Calculated properties

Crystal, Space group, Method, Heat of formation [eV atom⁻¹]
CHfTeZr, "P6₃mc, #186", OFR2, -1.03